DFT results

1. bare Ir(111), ordered monolayer of the carboxylic acid C9H18O2 (R-COOH → RCOO* + ½ H2, R = octyl), 4.49 molecules per nm², 2 per cell: optB88-vdW on rev-vdW-DF2 geometries (remark: not checked against measurements; noisy by about 0.05 eV) work function of the surface without the monolayer 5.77 eV
2. adsorbate-free Pt(111) surface, ordered monolayer of the phosphonic acid C12H27O3P (R-PO(OH)2 → RPO3H* + ½ H2, R = dodecyl), molecules packed at 5 per nm², 1 to a cell: optB88-vdW on rev-vdW-DF2 geometries (remark: not checked against measurements; noisy by about 0.05 eV) work function of the surface without the monolayer 5.99 eV
3. adsorbate-free Al(111) surface, ordered monolayer of the alkyne C12H5F17 (R-C≡CH → RCC* + ½ H2, R = 1H,1H,2H,2H-perfluorodecyl), molecules packed at 3.63 per nm², 1 to a cell: r2SCAN+rVV10 on rev-vdW-DF2 geometries (remark: not checked against measurements) work function of the surface without the monolayer 4.17 eV
4. bare Cu(110), ordered monolayer of the carboxylic acid C13H26O2 (R-COOH → RCOO* + ½ H2, R = dodecyl), 3.72 molecules per nm², 1 per cell: rev-vdW-DF2 (remark: not checked against measurements) work function of the surface without the monolayer 4.73 eV
5. adsorbate-free Ti(0001) surface, ordered monolayer of the phosphonic acid C8H19O3P (R-PO(OH)2 → RPO3H* + ½ H2, R = octyl), molecules packed at 3.85 per nm², 2 to a cell: rev-vdW-DF2 (remark: not checked against measurements; r2SCAN+rVV10's magnetism here may be an artefact) work function of the surface without the monolayer 4.59 eV